Calculated properties

We ran hybrid DFT (HSE06) on tetragonal CsPb(BF4)Br2 in P-4m2 and found that its theoretical VBM–CBM gap is 3.79 eV. When monoclinic Fe3Sb(PO4)4 in Pm is calculated with hybrid DFT (HSE06), the theoretical VBM–CBM gap is 0.24 eV. We ran hybrid DFT (HSE06) on orthorhombic FrAuSn2 intermetallic in Cmcm and found that its theoretical VBM–CBM gap is 0.00 eV. When monoclinic AmCm3(PO4)4 in Cm is calculated with hybrid DFT (HSE06), the theoretical VBM–CBM gap is 3.56 eV.